DFT results

| Crystal | Space group | System | Method | Remark | Result |
|---|---|---|---|---|---|
| monoclinic hafnium dioxide | - | O_i, net spin 1 μB at charge -1 and 0 μB at charge -2 | DD-r²SCAN | one charge is never the lowest (negative U); the host also self-traps holes; from an extrapolated curve; such barriers missed their lab check, and real ones can be far lower | classical capture barrier from the configuration-coordinate curves (hole capture at charge -2) 0.19 eV |
| cobalt metal (Co) | P6_3/mmc, No. 194 | cleavage through a sheet of Si on Co sites in the (0001) plane, 4.78 Si per nm² or 1 per 4 primitive cells of the plane, neutral cell, cut between atomic planes 1.98 Å apart | PBEsol | - | traction (at a rigid opening of 0.25 Å) 27.8 GPa; traction (at a rigid opening of 0.45 Å) 34.5 GPa; traction (at a rigid opening of 0.51 Å) 34.5 GPa; traction (at a rigid opening of 0.65 Å) 33.5 GPa; traction (at a rigid opening of 0.9 Å) 28.2 GPa; traction (at a rigid opening of 1.4 Å) 16.2 GPa |
| P2(ads) on Si-terminated MoSi2(112), tetragonal phase | - | - | rev-vdW-DF2 | the surface itself rearranges | net Bader charge on the adsorbate -1.30 e; work function change on adsorption (one adsorbate per 1.24 nm²) 0.05 eV; highest harmonic wavenumber of the adsorbate 386 cm-1 |
| gaseous Y(SH)3 | - | name: tris(sulfanyl)yttrium | binary-encounter-Bethe (BEB) theory on Hartree-Fock orbitals with an ωB97M-V threshold | not checked against measurements; Hartree-Fock's electronic state may differ from DFT's | electron-impact ionization rate coefficient (Maxwellian electrons, kT = 2 eV) 6.5e-16 m³/s; electron-impact ionization rate coefficient (Maxwellian electrons, kT = 3 eV) 5e-15 m³/s; electron-impact ionization rate coefficient (Maxwellian electrons, kT = 5 eV) 3e-14 m³/s; electron-impact ionization rate coefficient (Maxwellian electrons, kT = 10 eV) 1.4e-13 m³/s |
| amorphous In-Ga mixed oxide with a molar In-to-Ga ratio of 1:1 | - | O atom (bonded to 3 In and 1 Ga; 3.06 Å from the defect) at an O vacancy (charge +2; the missing O was bonded to 1 In and 3 Ga; nearest metals In at 2.0 Å, Ga at 2.3 Å, Ga at 2.5 Å, Ga at 2.6 Å and Ga at 2.9 Å) | HSE06 on r²SCAN geometries | such values missed their lab check; a learned potential made the glass | quadrupole coupling C_Q of ¹⁷O 2.85 MHz |
| Pbca ZrO2 doped with Ta on 12.5% of cation sites, charge-compensated by vacancies on 3.12% of cation sites | - | stress-free, one quasi-random Zr27Ta4O64 cell | r²SCAN+rVV10 | - | mean Bader charge of Ta 3.02 e; mean Bader charge of Zr 2.69 e; mean Bader charge of O -1.32 e |
| Mo on 1L 1T-SnS2 (one adsorbed atom) | - | - | transition-state theory on PBEsol | the same calculation in r2SCAN+rVV10 missed its lab check on barriers; functionals disagree on its spin; the prefactor is assumed, and may be tenfold off | rate per path of hopping in the easiest direction (25 °C) 1.7e-17 s⁻¹; rate per path of hopping in the easiest direction (100 °C) 1.9e-11 s⁻¹; rate per path of hopping in the easiest direction (250 °C) 0.00015 s⁻¹; rate per path of hopping in the easiest direction (400 °C) 1.1 s⁻¹ |
| non-crystalline In–Ga–Zn oxide with [In]:[Ga]:[Zn] = 10:1:1 | - | In atom (neighbours O at 2.07, 2.22, 2.26, 2.29 and 2.30 Å; H at 1.81 Å; nearest metal In at 3.14 Å; 1.81 Å from the defect) at an O vacancy holding two H (charge 0; as two H on metals; the missing O was bonded to 4 In; nearest metals In at 2.1 Å, In at 2.2 Å, In at 2.3 Å, In at 2.3 Å and In at 3.4 Å) | r²SCAN ΔSCF | not checked against measurements; a learned potential made the glass | core-level In 3d binding-energy shift (relative to its element's mean in the defect-free film) 0.15 eV |